Computed values

Calculations on the $\mathrm{Hf_{Al}}$–$\mathrm{Zn_{Al}}$ pair in alpha-alumina in R$\bar{3}$c (charge -1, spin 1/2, about C1 symmetry, nucleus: Al with 6 O at 1.81 to 2.00 Å, 3.27 Å from the atom with the most spin) with PBEsol on HSE06 geometries yield an aluminum-27 nuclear quadrupole coupling eQV_zz/h of -3.52 MHz and a net unpaired spin inside the atomic Voronoi polyhedron of 0.007 electrons.

Calculations on the $\mathrm{Hf_{Al}}$–$\mathrm{H_{i}}$ pair in AlN (aluminum nitride) (charge +1, spin 1/2, about Cs symmetry, nucleus: Al with 4 N at 1.88 to 1.90 Å, 4.06 Å from the atom with the most spin) with DD-PBE0 on HSE06 geometries (remark: this charge is never the stable one) yield an aluminum-27 nuclear quadrupole coupling eQV_zz/h of 3.23 MHz and a net unpaired spin inside the atomic Voronoi polyhedron of 0.009 electrons.